The helium interstitial in MoN [#62] (preferred site, He with 4 N and 3 Mo as neighbors, referenced to gas-phase He) was studied in PBEsol on rescaled r2SCAN geometries (remark: not checked against measurements; the defect's cell may have distorted, which slightly raises its energy), where its solution energy E_sol excluding zero-point energy equals 4.76 eV and its E_sol incl. r2SCAN ZPE equals 4.92 eV. Within LAK on r2SCAN geometries, an O atom (bonded to 1 In, 1 Ga and 2 Zn; 2.65 Å from the defect) at an O vacancy with one H 4.2 Å away (charge -1; as H on metal; the missing O was bonded to 2 In, 1 Ga and 1 Zn; the metals nearest to the vacant site are In at 1.6 Å, In at 2.0 Å, Zn at 2.2 Å, Ga at 3.3 Å and Ga at 3.4 Å) in amorphous InGaZnO4 (remark: such values missed their lab check; a learned potential made the glass; metals trap two of the electrons, and in HSE06 such forms are almost never as stable as charge +1; the sign means little, as η is near 1) is found to have a ¹⁷O NMR quadrupolar coupling parameter C_Q of 3.43 MHz. the reaction SiH2Cl2* → SiH2Cl* + Cl* on Si-terminated MnP-type RhSi(011) (axes b < a < c) precovered with 4.4 CH2CHCH2 per nm² (1.58 nm² cell) was studied in RPBE//rev-vdW-DF2 (remark: the barrier may be too high, as the path starts above the reactants' lowest state; the layer rearranges into a higher form than its reference, and a lower one may exist), where its apparent activation energy relative to the gas-phase reactant equals 3.92 eV. Within r²SCAN, crystalline Si3Ge (P-4m2) with 1.9×10²⁰ cm⁻³ of C impurities at 1.56% Ge-site occupancy (ordered alloy host, periodically repeated neutral impurities of -42m point symmetry, r2SCAN lattice of the dopant-free host) (remark: not checked against measurements) is found to have an average C nearest-neighbor distance of 2.017 angstrom, a displacement of the C atom from its ideal lattice site of 0.00 angstrom and an avg. NN bond length of the replaced host atom (undoped) of 2.396 angstrom. Hafnium-site zirconium in polar orthorhombic HfO2 [#29] (charge -1, spin 1/2, about C1 symmetry, nucleus: Hf with 7 O at 2.07 to 2.34 Å, 3.27 Å from the atom with the most spin) was studied in HSE (remark: hardly checked against measurements for such a metal; the electron may be partly the host's own; the isotropic part lacks core polarization), where its ¹⁷⁷Hf HFC principal value A_ii (lowest in magnitude) equals -10.9 MHz, its intermediate-magnitude principal value of the ¹⁷⁷Hf hyperfine tensor equals -17.1 MHz and its largest-magnitude principal value of the ¹⁷⁷Hf hyperfine tensor equals -19.7 MHz. An O atom (neighbours Ga at 1.88 Å (which has 4 O), Ga at 1.91 Å (4 O), In at 2.19 Å (4 O); 2.44 Å from the defect) at an O vacancy holding one H (charge 0; as H on metal; the missing O was bonded to 3 In; nearest metals In at 2.1 Å, In at 2.2 Å, In at 2.3 Å, Ga at 3.0 Å and Zn at 3.4 Å) in In-Ga-Zn oxide (amorphous, 4:2:3 metal atomic ratio) was studied in LAK on r2SCAN geometries (remark: not checked against measurements; a learned potential made the glass; it may ionize in a larger cell; this form is never the stable one in HSE06), where its isotropic component of the ¹⁷O hyperfine tensor equals -106 MHz, its smallest-magnitude principal component of the oxygen-17 hyperfine interaction equals -96.0 MHz, its intermediate-magnitude principal component of the oxygen-17 hyperfine interaction equals -97.0 MHz and its largest-magnitude principal component of the oxygen-17 hyperfine interaction equals -124 MHz. interstitial H near the interface of Si2N2O on Si(001) (0.5 Å into the Si from interface 1, bonded to 1 Si at charge +1, bonded to 1 Si at charge -1) was studied in r²SCAN (remark: one site in one model; includes a wider rearrangement of the stack; not converged with the cell's size; the same calculation in HSE06 missed its lab check), where its E(+1/-1) − E_V, with E_V of Si equals 0.45 eV. Within r²SCAN, InAs [#216] (relaxed [111] tensile loading at a fixed hydrostatic pressure of 4 GPa, with the pressurized crystal as the stress and strain reference) is found to have a shortest In–As bond length at peak stress among bonds present in the unstrained crystal of 2.63 angstrom and a longest In-As distance at maximum stress among pairs that are neighbours in the undeformed lattice of 3.04 angstrom. the reaction TiCpCl3* + H* → TiCpCl2* + HCl* on Si-terminated TiSi(210) (axes b < c < a) was studied in r2SCAN+rVV10//rev-vdW-DF2 (remark: this method puts whole depositions too far uphill), where its surface reaction energy ΔE, each adsorbate in its own cell equals 0.75 eV. Within ωB97X-D3(BJ), gaseous Hf(NMe2)3(O2CH)⁺ (doublet, cation of: tris(dimethylamido)(formato)hafnium) is found to have a highest Hirshfeld fragment spin population among the dimethylamido ligands of 0.92 and a Hirshfeld spin population on the formato ligand of 0.00. Within rev-vdW-DF2, an ordered monolayer of the sulfonic acid C18H38O3S (R-SO3H → RSO3* + H*, R = octadecyl, H* on a surface anion) on uncoated wurtzite-phase ZnO (10-10) (1-molecule cell, 2.98 molecules/nm²) (remark: this kind of calculation missed its lab check; such changes were mostly too negative) is found to have a work function shift ΔΦ on coating (vacuum-level step, excluding band bending) of 0.03 eV. Within r2SCAN+rVV10//rev-vdW-DF2, the reaction CHCHC* → CHC* + CH* on Al/Cu-terminated η2-CuAl(001) (axes b < c < a) (remark: the same calculation in rev-vdW-DF2 missed its lab check; the surface itself rearranges; a much lower path may exist) is found to have an activation energy from the adsorbed reactant of 1.62 eV. Within HSE, zirconium-site yttrium paired with zirconium-site yttrium in monoclinic ZrO2 [#14] (charge -1, spin 1/2, about C1 symmetry, nucleus: Y with 7 O at 2.18 to 2.34 Å, part of the defect, 2.34 Å from the atom with the most spin) (remark: this charge is never the stable one; the isotropic part lacks core polarization) is found to have a ⁸⁹Y principal hyperfine coupling constant (smallest in magnitude) of 4.14 MHz, an intermediate-magnitude principal value of the ⁸⁹Y hyperfine tensor of 4.28 MHz and a ⁸⁹Y principal hyperfine coupling constant (largest in magnitude) of 4.61 MHz. Within LDA, the anatase polymorph of TiO2 doped substitutionally with 2 In (for Ti) and interstitially with 2 H per 8 formula units (lowest in energy of the arrangements tried, cell shape and volume relaxed, space group P1, parent anatase cell axes with a ≤ b) (remark: the same calculation in r2SCAN+rVV10 missed its lab check) is found to have a ratio of the soft-mode dielectric strength to the ionic permittivity along c of 0.21. Within HSE, Ag on Si's site in 4H-SiC [P63mc] (4H polytype, charge +1, spin 1, on the hexagonal site of Si, about C1 symmetry, nucleus: Si with 4 C at 1.85 to 1.88 Å, 1.85 Å from the atom with the most spin) (remark: the isotropic part lacks core polarization) is found to have an isotropic part of the ²⁹Si hyperfine tensor of 10.7 MHz and an axial component b of the ²⁹Si hyperfine tensor (A∥ = a + 2b) of 0.19 MHz. 1L CuAlP2S6 (CuInP2S6 prototype) (relaxed from a polar start, dipole up) was studied in r2SCAN+rVV10 (remark: this method missed its lab check; another form is lower than the polar one), where its height of the mobile cation above the layer's middle equals 1.255 angstrom.